amorphous oxide with a metal composition of In:Ga:Zn = 1:1:4, O atom (of those within 4 Å) whose 1s level changes most at an O vacancy (charge +2) by LAK ΔSCF on r2SCAN geometries (remark: not checked against measurements; a learned potential made the glass; some sites include a lasting rearrangement of the glass) -> scatter (1σ) of the core-level O 1s binding-energy shift (over 24 sites) 0.46 eV